Computed values

vdW-DF3-opt1 run on orthorhombic Cu6 S4 Se4 Sn1 W1 (Imm2, no. 44) finished: energy of mixing ΔE_mix (reference states: Cu₆SnWSe₈ and Cu₆SnWS₈, both in space group F4̄3m) = 1.904 meV atom⁻¹